RPBE//r2SCAN+rVV10 run on bare (001) face of TiSi2 in the C54 structure (Strukturbericht notation), Mo(C6H6)2 adsorbed, 1.57 nm² of surface per supercell (remark: not checked against measurements; a lower, reacted state exists; a structure isn't fully relaxed; the slab has a lower form) finished: molecular adsorption energy (negative if bound) = 0.23 eV
ωB97M-V/C-PCM//B3LYP-D4 run on the aqueous cleavage of the Ge-H bond of GeH(SiH3)2-H (a cluster model of SiGe) by F⁻, 3 further explicit waters, etchant at 1 mol/L, direct path with no adduct (remark: this method missed its lab check) finished: Gibbs energy of the reactant complex relative to the separated reactants (25 °C) = 45.1 kJ/mol, Gibbs energy of the transition state relative to the separated reactants (Ge-O forms, Ge-H breaks and H transfer, 25 °C) = 183.2 kJ/mol, Gibbs energy of the product complex relative to the separated reactants (25 °C) = 54.2 kJ/mol
transition-state theory on r2SCAN+rVV10 run on amorphous SiO2 with 4.1×10¹⁴ OH/cm², reaction OH* + BuPO3H2 → O2P(OH)Bu* + H2O (BuPO3H2 = butylphosphonic acid), cell footprint 1.45 nm², gas pressure set to 10 Pa (remark: this method missed its lab check on sticking probabilities; one patch of a glass that a learned potential made; the slab has a lower form) finished: log10 of the net rate per site in s⁻¹, ignoring competing reactions (150 °C) = 0.5, log10 of the net rate per site in s⁻¹, ignoring competing reactions (250 °C) = 1.2, log10 of the net rate per site in s⁻¹, ignoring competing reactions (350 °C) = 0.3, log10 of the net rate per site in s⁻¹, ignoring competing reactions (450 °C) = -0.4
r2SCAN+rVV10 run on wurtzite Al0.67Sc0.33N(0001) capacitor with short-circuited Al(111) electrodes, 8 cation planes thick, ordered alloy with zigzag chains of the rarer cation, fcc Al strained to fit the film, abrupt single-domain model, with 1 N added for each outermost cation at its top interface, polarized toward the top interface, planes counted from the interface that the polarization points away from (remark: not checked against measurements; an electrode reconstructed) finished: mean cation Bader charge in cation plane 7 = 2.23 e, mean cation Bader charge in cation plane 8 = 2.22 e
r2SCAN+rVV10 run on Mo(110) (clean surface), reaction [O]* + MoCl5 → Cl* + [O]MoCl4 at a full inhibitor layer of CF3COOH (bound by CF3COOH → C2OF3* + O* + ½ H2; 3.9 per nm²), 1.54 nm² of surface per supercell finished: reacting Mo-O distance at the transition state (shorter of two) = 1.70 Å, reacting Mo-O distance at the transition state (longer of two) = 3.29 Å, reacting Mo-Cl distance at the transition state (shorter of two) = 2.35 Å, reacting Mo-Cl distance at the transition state (longer of two) = 3.56 Å
ωB97X-D3(BJ) run on gaseous ZnMe(OiPr), name: isopropoxo(methyl)zinc finished: zero-point energy = 3.643 eV
harmonic transition-state theory on rev-vdW-DF2 run on the reaction cyclo[C(CH2)CHCHCHCH]* → cyclo[C(CH)CHCHCHCH]* + H* on Ir(211) (remark: this method missed its lab check on barriers) finished: log10 of the forward rate constant in s⁻¹ (200 °C) = 5.6, log10 of the forward rate constant in s⁻¹ (300 °C) = 6.8, log10 of the forward rate constant in s⁻¹ (400 °C) = 7.7, log10 of the backward rate constant in s⁻¹ (300 °C, per site at unit coverages) = 7.3, log10 of the reaction probability per collision from the gas (300 °C) = 0.0
HSE06 on r2SCAN geometries run on amorphous In-Zn oxide (In:Zn = 2:1), O atom (bonded to 2 In and 2 Zn; 2.78 Å from the defect) at an O vacancy holding two H (charge +2; as one H on metal and a hydroxyl; the missing O was bonded to 2 In and 2 Zn; nearest metals In at 2.0 Å, Zn at 2.1 Å, In at 2.7 Å, Zn at 3.3 Å and Zn at 3.4 Å) (remark: such values missed their lab check; a learned potential made the glass) finished: quadrupole coupling C_Q of ¹⁷O = -2.27 MHz
r2SCAN+rVV10 run on amorphous Al2O3 surface at a coverage of 7.2 F atoms per nm², Al atom (bonded to 2 C, and to F of the surface) of intact adsorbed AlMe3, surface coverage 0.90 nm⁻² (remark: one small patch, and a learned potential made the glass; the surface is metastable, as it has a lower form; partly dissociated, with a bond stretched by over 18%; at best metastable, as a reacted form is lower; a bond of the surface opens) finished: bond length Al-C = 1.93 Å, bond length Al-F (to the surface) = 1.81 Å, height above the adsorbate-free surface's top heavy atom = 1.7 Å
HSE06 (partly with r2SCAN force constants) + T-matrix and Boltzmann transport run on 4H-silicon carbide, chromium atom occupying a carbon lattice site (Cr_C), 4H, C(k) site, charge state +1, 3 unpaired electrons, off-center Cr resembling an interstitial-vacancy pair, free-carrier scattering neglected, defect concentration 1×10²⁰ cm⁻³, directionally averaged (remark: the same calculation in r2SCAN missed its lab check on dopants that give free carriers; the defect's scattering is probably a little low; leaves out scattering by the defect's spin or reorientation; from a small supercell, whose images affect the defect strongly) finished: lattice thermal conductivity at 200 K = 263 W/(m K), lattice thermal conductivity at 400 K = 118 W/(m K), lattice thermal conductivity at 600 K = 82.5 W/(m K)
r2SCAN+rVV10 run on one V atom on free-standing monolayer h-BN with a single N vacancy, where it lands from above finished: Bader charge of V = 0.60 e, Hirshfeld moment of V = 3.17 μB, net spin moment = 4 μB, shortest V-B distance = 2.10 Å
r2SCAN-D4//ωB97X-D3(BJ) run on the gas-phase dissociation HfCl2(NH2)2 → HfCl(NH2)2 + Cl (remark: not checked against measurements) finished: bond dissociation energy at 0 K = 5.36 eV
r2SCAN+rVV10 run on W native oxide, modeled as a-WO3 with 4.1 OH/nm², reaction O-H* + HfCl4 → O-HfCl3* + HCl at a full inhibitor layer of acetic acid (bound by AcOH + OH* → C2H3O2* + H2O; 3.4 per nm²), less one molecule per cell,, 1.46 nm² of surface per supercell (remark: not checked against measurements; one patch of a glass that a learned potential made; other bonds change too) finished: reaction energy (from the separated reactants to the separated products) = -0.38 eV
DLPNO-CCSD(T)/CBS//B3LYP-D4 plus ωB97M-V/SMD solvation run on aqueous-phase reaction between HCl and W(O)2(OH)(OW(O)2(OH)) producing W(O)2Cl(OH) and W(O)2(OH)2, 1 M in pure H2O, no dissociation, no explicit solvent waters (remark: checked against only a few measurements) finished: Gibbs energy of reaction at 25 °C = 2.2 kJ/mol
ωB97M-V/SMD//B3LYP-D4 with no outer waters run on aqueous conversion of [SiO(OH)3]⁻ (tetrahedral, singlet) to [Si(OH)5]⁻ (trigonal bipyramidal, singlet), balanced with H2O(l) (remark: not checked against measurements) finished: standard Gibbs energy change at 25 °C = 16.2 kJ/mol
r2SCAN+SOC + Boltzmann transport with a constant relaxation time run on CaPdCd (Pnma), structure optimized with r2SCAN, axes chosen so that c > a > b (remark: the same calculation in r2SCAN missed its lab check on Hall coefficients for a constant mean free path; a component's sign depends on the scattering that is assumed) finished: ordinary weak-field Hall coefficient at 295 K (negative if electron-like) (field along a) = 0.077 ×10⁻¹⁰ m³/C, ordinary weak-field Hall coefficient at 295 K (negative if electron-like) (field along b) = -1.42 ×10⁻¹⁰ m³/C, ordinary weak-field Hall coefficient at 295 K (negative if electron-like) (field along c) = -0.755 ×10⁻¹⁰ m³/C, ordinary weak-field Hall coefficient at 295 K (negative if electron-like) (averaged over directions) = -0.700 ×10⁻¹⁰ m³/C